DFT results

Compound & Space group & expt. & Theory & ΔH$_f$ [eV atom⁻¹] \\
\hline
V3As2 & P4/m & - & GGA-PBE & -0.48 \\
NbC & P6$_3$/mmc & NbC (Fm-3m): formation enthalpy -33.2 kcal/mol (298 K) & r²SCAN & -0.26 \\
NiFe$_3$O$_5$F & P2$_1$/c & - & r2SCAN+U & -1.73 \\
Co$_3$FeO$_6$ & R3 & - & GGA-PBE & -1.07 \\
Co$_2$TiSb & Fm$\bar{3}$m & - & r²SCAN & -0.27 \\
La$_2$OsC$_2$ & Pnma & - & r²SCAN & -0.33 \\
CsCu$_3$ZrS$_4$ & C222$_1$ & - & r2SCAN+rVV10 & -0.98 \\
(NS$_2$Cl$_4$)$_2$(SO$_4$) & P1 & - & r2SCAN+D4 & -0.34 \\